{"formula": "Mg6ZrS8", "sg": "Fm-3m", "xc": "DFT-r2SCAN", "magnetic moment [μB per atom]": 0.00}
{"formula": "O4SiV2", "sg": "Fd-3m, cubic", "xc": "r2SCAN+U", "formation energy [eV per atom]": -2.61}
{"formula": "Bi2O6Te", "sg": "Cmce, orthorhombic", "xc": "DFT-HSE06", "calculated least direct gap [eV]": 2.90, "calculated band gap with spin-orbit coupling [eV]": 2.85}
{"formula": "CN2Sc6", "sg": "C2/m, monoclinic", "xc": "DFT-HSE06", "calculated band gap [eV]": 0.00}